{"compound": "Ag1 In2 Sb1", "space_group": "Amm2, no. 38", "method": "HSE12s", "remark": "doubtful", "DOS within ~0.2 eV of EF [states/eV per atom]": 0.216}
{"compound": "delta-Al3Ni2", "space_group": "P-3m1", "system": "+1.5% shear strain between [1-100] and [11-20]", "method": "r2SCAN-L", "DOS within ~0.2 eV of EF [states/eV per atom]": 0.253}
{"compound": "Eu3 Pt4 Sc1", "space_group": "P4/mmm, no. 123", "method": "GGA-PBEsol", "DOS within ~0.2 eV of EF [states/eV per atom]": 2.853, "spin polarization near EF [%]": 88.13, "maximum site-projected spin moment [μB]": 6.676}
{"compound": "Ca1 Ge2 Rh3", "space_group": "P6/mmm, no. 191", "system": "uniaxial [0001] strain of -2%", "method": "OFR2", "remark": "doubtful: the k-mesh, or the interpolation on it, may be too coarse", "DOS within ~0.2 eV of EF [states/eV per atom]": 0.309}
{"compound": "Ag1 Au2 Sn1", "space_group": "Cmc2_1, no. 36", "method": "HSE", "remark": "doubtful", "DOS within ~0.2 eV of EF [states/eV per atom]": 0.279}
{"compound": "Ge1 N1 Ti2", "space_group": "P6_3/mmc, no. 194", "method": "TPSS", "DOS within ~0.2 eV of EF [states/eV per atom]": 0.533}
{"compound": "Al1 Ni4 Ti2 Zn1", "space_group": "P-3m1, no. 164", "system": "uniaxial [1-100] strain of -2.4%", "method": "optB86b-vdW", "DOS within ~0.2 eV of EF [states/eV per atom]": 0.789}
{"compound": "Hf1 Rh1", "space_group": "P4/mmm, no. 123", "method": "TM", "DOS within ~0.2 eV of EF [states/eV per atom]": 0.968, "mean Fermi speed [10⁵ m/s]": 4.963}
{"compound": "A15 V3Co", "system": "under uniaxial strain of +3% in the [110] direction, other dimensions fixed", "method": "HSE03", "remark": "doubtful: the average over energy may be far from the value at the Fermi level itself, and can even change the other way", "DOS within ~0.2 eV of EF [states/eV per atom]": 0.418}
{"compound": "Bi4 Hg5 Sr1", "space_group": "P-3m1, no. 164", "method": "r²SCAN", "DOS within ~0.2 eV of EF [states/eV per atom]": 0.365}
{"compound": "Co1 Mn1 P1", "space_group": "P4/nmm, no. 129", "method": "r2SCAN+rVV10", "DOS within ~0.2 eV of EF [states/eV per atom]": 0.269, "spin polarization near EF [%]": -13.11, "maximum site-projected spin moment [μB]": 3.359}
{"compound": "Mn1 Pt7", "space_group": "I4/mmm, no. 139", "method": "r²SCAN", "DOS within ~0.2 eV of EF [states/eV per atom]": 0.948, "spin polarization near EF [%]": 18.06, "maximum site-projected spin moment [μB]": 4.014}
{"compound": "Fe4 Ge4 Sr1 Zr1", "space_group": "C2/m, no. 12", "system": "non-spin-polarized", "method": "DFT-LDA", "DOS within ~0.2 eV of EF [states/eV per atom]": 1.234}
{"compound": "Co3 Mo2 Ni1 Pt2", "space_group": "I-4m2, no. 119", "method": "HSE12", "DOS within ~0.2 eV of EF [states/eV per atom]": 0.399, "spin polarization near EF [%]": 29.31, "maximum site-projected spin moment [μB]": 2.083}
{"compound": "Sr2Pt3ZnSb4", "space_group": "P-4m2", "method": "HSE", "DOS within ~0.2 eV of EF [states/eV per atom]": 0.246}
{"compound": "Cu1 Pd1 Sn4", "space_group": "P4/mmm, no. 123", "system": "uniaxial [001] strain of +1.5%", "method": "HSE", "DOS within ~0.2 eV of EF [states/eV per atom]": 0.335, "energy relative to the unstrained structure [meV/atom]": 1.472, "uniaxial tensile stress (negative in compression) [GPa]": 1.384}